compound & space group & functional & remark & result \\
\hline
tetragonal barium lanthanum telluride (BaLa$_5$Te$_8$) & No. 82 & r2SCAN+rVV10 & 64% if the elements aren't told apart & proportion of the equilibrium particle surface occupied by the dominant facet type 25 % \\
tetragonal cesium potassium magnesium fluoride (Cs$_4$K$_3$Mg$_6$F$_{19}$) & No. 139 & r2SCAN+rVV10 & - & proportion of the equilibrium particle surface occupied by the dominant facet type 63 %; elongation of the equilibrium crystal shape 1 \\
trigonal RbBa$_3$V$_2$ReO$_{12}$ & No. 164 & DFT (r2SCAN) & - & proportion of the equilibrium particle surface occupied by the dominant facet type 55 %; elongation of the equilibrium crystal shape 1 \\
In2SiF6 & C2/m & DFT (r2SCAN) & - & proportion of the equilibrium particle surface occupied by the dominant facet type 49 %; flatness of the equilibrium crystal habit 1.93; elongation of the equilibrium crystal shape 1.26; formation energy of a 5 nm nanoparticle -2.735 eV/atom \\